[DFT-LDA] SiSe2 (silicon(IV) selenide) in Pa-3: formation enthalpy = -0.07 eV per atom [experiment: SiSe2 (phase not stated): formation enthalpy -0.6136 eV/atom (single crystal, 298.15 K, fluorine combustion calorimetry)]
[r2SCAN meta-GGA] Mn4MoTi in F-43m: formation enthalpy = 0.16 eV per atom
[PET-MAD-S 1.6+D3(BJ) (machine-learned potential)] AuCuRb2C4 in P4/mmm: formation enthalpy = 0.19 eV per atom
[HSE06 hybrid DFT] Ti3SiGe in Cmcm: formation enthalpy = -0.46 eV per atom
[DFT-LDA] PbSn3Au2 in Pn-3m (remark: doubtful: it includes the strain energy of another functional's geometry): formation enthalpy = -0.10 eV per atom
[HSE06 hybrid DFT] GaCuNi2 in P4/mmm: formation enthalpy = -0.27 eV per atom
[r2SCAN meta-GGA] Rh3Mn2Ge in P-3m1: formation enthalpy = -0.58 eV per atom
[DFT (PBEsol)] PdLa2 in Pnma: formation enthalpy = -0.50 eV per atom